compound & space group & case & method & remark & result \\
\hline
GeSb2Te4 & R3m & Ru substituting for Sb (site 2 of 2), 1 in 8 & rVV10 & - & calculated gap between filled and empty levels 0.000 eV \\
Ga$_{3}$B$_{3}$NAs$_{5}$ & P2, #3 & Se atom occupying an As lattice site (site 1 of 3), 1 of 10 replaced & optB88-vdW & - & calculated gap between filled and empty levels 0.000 eV \\
kesterite-type ZnCu$_{2}$GeTe$_{4}$ & - & Si atom occupying a Te lattice site, 1 of 16 replaced & HSE06 hybrid DFT & - & calculated gap between filled and empty levels 0.000 eV \\
Nb$_{2}$O$_{5}$ & P$\bar{1}$, #2 & Co atom occupying a Nb lattice site, 1 of 8 replaced & HSE06 hybrid DFT & - & calculated gap between filled and empty levels 1.374 eV; net spin moment of the cell 4 μB; largest spin moment on one atom 2.261 μB \\
CuMoO4 & Cmcm & neutral O interstitial, 36-atom cell & HISS & - & calculated gap between filled and empty levels 4.306 eV; net spin moment of the cell 6 μB; largest spin moment on one atom 0.819 μB \\
Al3As2Sb & P1 & neutral As vacancy (site 1 of 4), 24-atom cell & HSE06 hybrid DFT & - & calculated gap between filled and empty levels 0.000 eV \\
ScSbSe2Te & P1 & neutral Sc vacancy (next to 3 Se and 3 Te), 40-atom cell & HSE06+D3(BJ) & - & calculated gap between filled and empty levels 0.000 eV \\
ZnHgCd$_{2}$Se$_{4}$ & Amm2, #38 & Al atom occupying a Cd lattice site, 1 of 8 replaced & optPBE-vdW & - & calculated gap between filled and empty levels 0.000 eV \\
HfMgN$_{2}$ & R$\bar{3}$m, #166 & Si atom occupying a N lattice site, 1 of 14 replaced & mBJ & - & calculated gap between filled and empty levels 0.387 eV \\
orthorhombic perovskite ZnGeO$_{3}$ & - & Ag atom occupying a Zn lattice site, 1 of 8 replaced & HSE06 hybrid DFT & - & calculated gap between filled and empty levels 1.902 eV; net spin moment of the cell 1 μB; largest spin moment on one atom 0.504 μB \\
Mo$_{4}$SSe$_{2}$Te$_{5}$ & Cm, #8 & As atom occupying a Se lattice site (site 2 of 2), 1 of 4 replaced & HSE06 hybrid DFT & - & calculated gap between filled and empty levels 0.000 eV \\
Al5As2Sb3 & R3m & neutral Al vacancy (site 1 of 5), 40-atom cell & DFT-LDA & doubtful: the moment doesn't fit the electron count, so bands are partly filled on this k-mesh & calculated gap between filled and empty levels 0.000 eV \\